First-principles data

O_i in a-In-Ga-O (In:Ga = 1:1)
functional: DD-PBE0
remark: a learned potential made the glass; not checked against measurements; it may sooner change its charge at most sites; a lower hop is often missed
standard deviation over sites of the lowest single-hop barrier (charge 0, the O-O bond passes to another pair of O): 0.27 eV

a-GaZnO (Ga:Zn = 2:1), Ga atom (bonded to 4 O; 3.27 Å from the defect) at interstitial H (charge -1; as H on metal; nearest metals Ga at 1.6 Å, Zn at 2.5 Å, Zn at 3.0 Å, Zn at 3.1 Å and Zn at 3.2 Å)
functional: r²SCAN
remark: not checked against measurements; a learned potential made the glass; usually not the lowest form at this charge; without the cell's charged background, about 0.2 eV higher per unit of positive charge; with the core hole its sign may differ
initial-state Ga 1s core-level binding energy shift relative to the Ga average in the defect-free film: 0.28 eV
initial-state ΔBE(Ga 1s) vs. the same atom without the defect: 0.21 eV